{"compound": "gaseous VF3⁻", "system": "quartet, anion of: vanadium trifluoride", "method": "ωB97X-D3(BJ)", "distance from the vanadium centre to a ligand fluorine atom [Å]": 1.875, "angle between two V–F bonds [deg]": 119}
{"compound": "gaseous VF3⁺", "system": "doublet, cation of: vanadium trifluoride", "method": "ωB97X-D3(BJ)", "distance from the vanadium centre to a ligand fluorine atom [Å]": 1.659, "angle between two V–F bonds [deg]": 116}
{"compound": "gaseous VF", "method": "PBE0-D3(BJ)", "d(V-F), centre to ligand [Å]": 1.775, "intrinsic atomic orbital charge on the central V [e]": 0.60, "Bader partial charge on the V centre [e]": 0.73}